Computed values

Compound, Space group, Functional, Calculated electronic band gap [eV]
monoclinic BaSr₃Au₄Sn₂, C2, LDA, 0.00